First-principles data

crystal; space group; system; method; remark; result
outward diffusion of H at the Pt(111) surface; -; the most weakly bound atom of an adsorbed layer of 10.6 H atoms/nm² (5 per cell), with the others left on the surface, from its most stable site up to 2.15 Å deep to that on the surface, no tunneling; rev-vdW-DF2 + harmonic transition-state theory; not checked against measurements; "log10 of the rate constant in s⁻¹ (200 °C) 11.6; log10 of the rate constant in s⁻¹ (300 °C) 11.9; log10 of the rate constant in s⁻¹ (400 °C) 12.0"
single Ni adatom at a close-packed step of V(110); -; -; DFT (PBEsol); the adatom is metastable, as it's lower once it enters or rearranges the surface; "distance to the nearest V atom (at the step's foot) 2.26 Å; Bader charge (at the step's foot) -0.76 e; magnitude of its Hirshfeld spin moment (at the step's foot) 0.00 μB"
reactant complex of the gas-phase abstraction Cu(hfac)(vtms) + H → Cu(Si(CH2)(CH3)2(CHCH2))(hfac) + H2; -; "doublet; hfac: hexafluoroacetylacetonate, vtms: vinyltrimethylsilane, SiC5H12"; PW6B95-D3(BJ)//ωB97X-D3(BJ); not checked against measurements; enthalpy at 298 K relative to the separated reactants -53.2 kJ/mol
ordered Ga₀.₂₅Al₀.₇₅P; P4̄3m; substitutional sodium impurity at the aluminum site, ordered alloy; DD-RSH-CAM; -; "distance from the Na atom to its nearest neighbour, Al (charge +3) 2.59 Å; displacement of the Na atom from the lattice site (charge +3) 2.13 Å; distance from the Na atom to its nearest neighbour, P (charge +1) 2.68 Å; displacement of the Na atom from the lattice site (charge +1) 0.16 Å; distance from the Na atom to its nearest neighbour, P (charge 0) 2.62 Å; displacement of the Na atom from the lattice site (charge 0) 0.25 Å"
2H-WS2 (P63/mmc) with Sb on 1% of the S sites (3.7×10²⁰ cm⁻³); -; bulk layered crystal, periodic array of neutral dopants, at the undoped r2SCAN+rVV10 lattice; r2SCAN on r2SCAN+rVV10 geometries; not checked against measurements; change from spin-orbit coupling in the Fermi level's depth in the band (undoped host with as many holes in rigid bands) -0.001 eV
Bi at the Σ11 (332) symmetric tilt grain boundary about [11̄0] in bcc Mo; -; 1 solute atom per 0.93 nm²; RPBE; only its sign in r2SCAN was checked against measurements; Rice-Wang change in the work of separation per solute atom (negative if embrittling) (solute at its most stable site on either fracture surface) -3.10 eV
zircon-type hafnium(IV) silicate; -; substitutional titanium impurity at the hafnium site, charge +1, spin 1/2, about C1 symmetry, nucleus: Ti with 7 O at 1.93 to 2.23 Å, part of the defect, 2.82 Å from the atom with the most spin; HSE06 hybrid DFT; -; "net spin on the atom (in its Voronoi cell) -0.007 electrons; net p spin on the atom (in its PAW sphere) -0.001 electrons; net d spin on the atom (in its PAW sphere) -0.007 electrons"
Br-terminated Si(100)-(2×1) (one Br per dimer atom); -; "etch step (*Si)2SiBr2 + HCl(g) → (*Si)SiBr2Cl + *SiH (HCl breaking the Si-Si back bond; once the site has reacted with 1 Br2), in-plane cell area of 1.18 nm²"; transition-state theory on rev-vdW-DF2//r2SCAN+rVV10; "r2SCAN+rVV10 missed its lab check on barriers; a barrierless path may exist; a lower path may exist; includes the strain of a crowded layer; one ligand starts as a bridge to another atom"; "log10 of the rate of crossing the barrier in s⁻¹ (from the gas at 1 Torr, per free site, 25 °C) -25.7; log10 of the rate of crossing the barrier in s⁻¹ (from the gas at 1 Torr, per free site, 250 °C) -13.8; log10 of the rate of crossing the barrier in s⁻¹ (from the gas at 1 Torr, per free site, 600 °C) -7.2; log10 of the rate constant of crossing the barrier in s⁻¹ (from the adsorbed state, 25 °C) -19.7; log10 of the rate constant of crossing the barrier in s⁻¹ (from the adsorbed state, 250 °C) -6.4"
ZnInGaO4; R3m; interstitial Au; r2SCAN with HSE06 band edges; "a further charge may be stable; a lower state may be missing"; lowest stable charge 0.00 e
Ga DB (As_2O back-bonded) near Al₂O₃/GaAs(001) with Ga termination; -; 0.8 Å into the GaAs from interface 1, the upper cation-terminated (001) face of GaAs against Al2O3, total charge 0, reaction: among the atoms of Ga-H + H′2, a step that breaks Al-H and H-H and forms Ga-H and H-H; r2SCAN+rVV10; "one path at one site in one model; a more direct path may be much lower; a doubtful saddle; no saddle lies above both ends; not checked against measurements"; reverse barrier 1.02 eV
low-cristobalite SiO₂(101) (single-silanol coverage: 4.9 nm⁻²); -; "band of the bend of SiH bonded to two N and O (the lower in wavenumber of 2 such; one mode per cell) at the reacting site after the step O-SiMe3* + SiH(NMe2)3 → O-SiH(NMe2)2* + SiMe3(NMe2) (earlier: SiMe3(NMe2) binds at O-H and loses NMe2 as HNMe2), simulation cell of 1.6 nm²"; DFT (PBEsol); "not checked against measurements; the product may have lower forms; rough, from few k-points"; infrared intensity (per cell, summed over both in-plane directions) 24 km/mol
non-crystalline In-Ga oxide of metal composition In:Ga = 1:2; -; "Ga atom (bonded to 5 O; 3.60 Å from the defect) at an O vacancy (charge +2; the missing O was bonded to 2 In and 1 Ga; nearest metals In at 1.6 Å, Ga at 2.6 Å, In at 2.6 Å, Ga at 3.1 Å and Ga at 3.6 Å)"; LAK on r2SCAN geometries; "such values missed their lab check; a learned potential made the glass; includes a lasting rearrangement of the glass"; quadrupole coupling C_Q of ⁷¹Ga -11.6 MHz